| Compound | Symmetry | Case | Functional | Remark | Total-energy difference E − E_Fm-3m [meV/atom] |
|---|---|---|---|---|---|
| Ba<sub>2</sub>AuSb | Amm2 | - | WC | doubtful: it includes the strain energy of another functional's geometry | 57.15 |
| Sr<sub>2</sub>LuPO<sub>6</sub> | Fm-3m | initial space group R-3 | LDA | - | 0.00 |
| Ba<sub>2</sub>AuAs | R-3m | - | r2SCAN | - | 40.22 |
| HfPd<sub>2</sub>Al | I4/mmm | - | M06-SX | doubtful: it includes the strain energy of another functional's geometry | 1.49 |
| SrHfF<sub>6</sub> | R-3m | - | r2SCAN | - | 32.63 |
| Cu<sub>3</sub>Al | I4/mmm | - | rSCAN | doubtful: it includes the strain energy of another functional's geometry | -12.96 |
| PtNiAl<sub>2</sub> | I-4m2 | - | SevenNet-0 (machine-learned potential) | - | 62.81 |
| Li2O | P42/mnm | started as Pnnm | PET-OMat-S (machine-learned potential) | - | 50.77 |